Simulation summary

With mBEEF, we obtain for the neutral point defect Se_Tl (8-fold site) in Se3 Si1 Tl2 [P-1] (36-atom cell, from the pure elements) (remark: doubtful: it includes the strain energy of another functional's geometry) a formation energy E_f of 2.01 eV.
Calculations on the (110) surface of MnAuAg [I4mm] (11.8 Å film) with r²SCAN+rVV10 yield a spin polarization ratio near the Fermi energy of -22.37 % and a maximum site-projected spin moment of 4.425 μ_B.
Calculations on the neutral point defect V_Pt (site 2 of 2) in Pt2 S8 Sn1 Ti1 [P3m1] (36-atom cell) with DFT-r2SCAN yield a M_tot per cell of 2.001 μ_B and a maximum site-projected spin moment of 0.442 μ_B.
With r²SCAN+SOC, we obtain for Ti1 V5 W6(0 0 1) surface [Immm] (19.5 Å film) a calculated bandgap energy of 0.00 eV.
With DFT-HSE06, we obtain for Cu2 In2 Sb1(1 0 0) surface [C2/m] (12.8 Å film) a vacuum work function of 4.07 eV.
Calculations on the point defect Pb_Al in CsCl-type CoAl (1 in 16) with BEEF-vdW yield a substitution energy E_sub of 3.96 eV.
Calculations on the point defect As_Se in Pb2 S2 Se1 Sn1 [P-3m1] (1 in 4) with r²SCAN+rVV10+SOC (remark: doubtful: it includes the strain energy of another functional's geometry) yield a substitution energy E_sub of 1.29 eV.
Calculations on a two-dimensional structure of ordered PtS0.5Se1.5 [P21/m] (2 layers) with rVV10 yield a cleaving energy of 0.54 J/m^2.
With DFT-HSE06, we obtain for O5 Rb1 Sr2 Ta1(1 0 0) surface [Immm] (8.0 Å film) a calculated minimum direct energy gap of 3.548 eV.
Calculations on the (101) surface of Co4Cu [I4/m] (8.9 Å film) with DFT-r2SCAN yield a surface energy of 2.58 J/m^2.
Calculations on Cu1 La1 Mg1 Zn1(1 1 0) surface [F-43m] (12.2 Å film) with DFT-PBEsol yield a surface energy of 1.04 J/m^2.
Calculations on Te substituting for P in CsMg4PAs2 [P4/mmm] (1 in 4) with DFT-r2SCAN yield a cell length a of 4.478 Å, a lattice parameter c of 10.79 Å, an average distance from the impurity site to the 8 nearest atoms of 2.990 Å and a volume change per atom of 2.651 %.
Calculations on the neutral point defect P_i in Ca1 O8 P2 Ti1 [C2/m] (36-atom cell, from the pure elements) with DFT-r2SCAN yield a formation energy E_f of 3.79 eV.
With rVV10, we obtain for a sheet of HfTe [P4/nmm] (2 layers) a vacuum work function of 3.57 eV.
Calculations on Ge1 Ta1 Ti1 [I4/mmm] with PET-OMat-S (machine-learned potential) yield an average volume per atom of 17.3 Å^3/atom.
With HSEsol, we obtain for Ni3 Sb1 Sn2(1 1 0) surface [Cmcm] (11.8 Å film) a calculated bandgap energy of 0.00 eV.